Within rev-vdW-DF2, the reaction CH2CHCH(CH2)O* → CH2CHCHCH2* + O* on Rh(100) (remark: this method missed its lab check) is found to have an activation barrier from the adsorbed reactant of 0.65 eV.
Within rev-vdW-DF2, the reaction Ir(cod)(Cp)* → Ir(Cp)* + cod* on Ir(111) precovered with 1.2 (Cp) per nm² (1.61 nm² cell, cod: 1,5-cyclooctadiene) (remark: this method missed its lab check on clean surfaces' barriers; a stray imaginary mode, so a lower structure may lie near; DFT didn't follow the whole path) is found to have an activation barrier from the adsorbed reactant of 2.13 eV and an energy of the transition state relative to the gas-phase reactant of 1.08 eV.
Within RPBE//rev-vdW-DF2, the reaction Ru(CH2CHCHCH2)(PhEt)* → Ru(cyclo[C(CH2CH2)CHCHCHCHCH])(CH2CHCHCH2)* + H* on Ru(10-15) precovered with 5.9 CO per nm² (1.69 nm² cell, PhEt: ethylbenzene) (remark: an adsorbed state may be short-lived) is found to have an activation barrier from the adsorbed reactant of 1.63 eV.
the reaction CH3CH2I* → CH3CHI* + H* on Ni(111) was studied in rev-vdW-DF2 (remark: this method missed its lab check; the path may rise further; only an estimate, as no saddle converged; a reactant or product has no intact minimum; further bonds break past the saddle), where its activation barrier from the adsorbed reactant equals 0.29 eV and its energy of the transition state relative to the gas-phase reactant equals -0.81 eV.
Within rev-vdW-DF2, the bond-breaking step that turns adsorbed CH3CH2CH2CH into adsorbed CH3CH2CH2C plus hydrogen adatom on Co/Si-terminated CoSi2(110) (remark: this method missed its lab check) is found to have an activation barrier from the adsorbed reactant of 1.38 eV.
Within rev-vdW-DF2, the reaction Cu(dmap)2* → Cu(CH3N(CH3)CH2C(CH3)O)(dmap)* + H* on Al-terminated θ-CuAl2(001) precovered with 2.7 C2H5 per nm² (1.83 nm² cell, dmap: 1-dimethylamino-2-propoxide) (remark: this method missed its lab check on clean surfaces' barriers; the surface itself rearranges; an adsorbed state may be short-lived; further bonds break past the saddle) is found to have an activation barrier from the adsorbed reactant of 1.55 eV.
the reaction MoO2(acac)2* → MoO2(CH3C(O)CC(CH3)O)(acac)* + H* on Mo(110) precovered with 4.6 H per nm² (1.75 nm² cell, acac: acetylacetonate) was studied in optB88-vdW//rev-vdW-DF2 (remark: the same calculation in rev-vdW-DF2 missed its lab check on clean surfaces' barriers; an adsorbed state may be short-lived), where its activation barrier from the adsorbed reactant equals 0.80 eV.
the reaction Si2H6* → 2 SiH3* on Si-terminated PtSi(011) (axes b < a < c) precovered with 15.8 Si per nm² (1.58 nm² cell) was studied in r2SCAN+rVV10//rev-vdW-DF2 (remark: the same calculation in rev-vdW-DF2 missed its lab check on clean surfaces' barriers; the search may have missed a lower arrangement of the layer), where its activation barrier from the adsorbed reactant equals 1.17 eV, its energy of the transition state relative to the gas-phase reactant equals 0.76 eV and its energy of the transition state less that on the clean surface, both relative to the gas equals 0.65 eV.
the reaction Zr(CH3CH(CH2)CH3)CpCl2* → ZrCpCl2* + CH3CH(CH2)CH3* on Al-terminated D023-ZrAl3(110) was studied in RPBE//rev-vdW-DF2 (remark: the barrier may be too low, as DFT didn't follow the whole path; the top lies below the separated reactants or products), where its activation barrier from the adsorbed reactant equals -0.08 eV.
Within RPBE//rev-vdW-DF2, AlCl2F* → AlClF* + Cl* on the Al-terminated NiAl(100) surface is found to have an activation barrier from the adsorbed reactant of 0.21 eV and an energy of the transition state relative to the gas-phase reactant of -1.77 eV.
the reaction SiCl4* → SiCl3* + Cl* on Si-terminated NbSi2(10-12) precovered with 3.3 N(CH3)2 per nm² (1.53 nm² cell) was studied in optB88-vdW//rev-vdW-DF2 (remark: the same calculation in rev-vdW-DF2 missed its lab check on clean surfaces' barriers; the search may have missed a lower arrangement of the layer), where its activation barrier from the adsorbed reactant equals 0.90 eV, its energy of the transition state relative to the gas-phase reactant equals 0.27 eV and its energy of the transition state less that on the clean surface, both relative to the gas equals 0.29 eV.
Within r2SCAN+rVV10//rev-vdW-DF2, the reaction Ni(tmeda)Cl2* → NiCl2* + tmeda* on Ni/Si-terminated NiSi(111) precovered with 5.2 Cl per nm² (1.54 nm² cell, tmeda: tetramethylethylenediamine) (remark: the same calculation in rev-vdW-DF2 missed its lab check on clean surfaces' barriers; the layer rearranges into a higher form than its reference, and a lower one may exist; the search may have missed a lower arrangement of the layer; the path may rise further; only an estimate, as no saddle converged; may be bound too weakly, as this method favours another spin; the top lies below the separated reactants or products) is found to have an activation barrier from the adsorbed reactant of -0.09 eV.
the splitting of surface-bound CH3I into surface-bound CH3 and one iodine adatom on the silicon/titanium-terminated (131) face of C54 TiSi2 (a-axis shortest, c-axis longest) was studied in optB88-vdW//rev-vdW-DF2 (remark: the same calculation in rev-vdW-DF2 missed its lab check), where its activation barrier from the adsorbed reactant equals 0.39 eV and its energy of the transition state relative to the gas-phase reactant equals -0.74 eV.
CH3CH2CHC* → CH3CHCHC* + H* on the Al-terminated Ni2Al3(10-11) surface was studied in optB88-vdW//rev-vdW-DF2 (remark: the same calculation in rev-vdW-DF2 missed its lab check), where its activation barrier from the adsorbed reactant equals 1.03 eV.
SiI2* → SiI* + I* on the Si-terminated Mo5Si3(110) surface was studied in r2SCAN+rVV10//rev-vdW-DF2 (remark: the same calculation in rev-vdW-DF2 missed its lab check), where its activation barrier from the adsorbed reactant equals 0.34 eV and its energy of the transition state relative to the gas-phase reactant equals -2.79 eV.
Within r2SCAN+rVV10//rev-vdW-DF2, the reaction BF* → B* + F* on Pt(111) (remark: the same calculation in rev-vdW-DF2 missed its lab check) is found to have an activation barrier from the adsorbed reactant of 2.99 eV.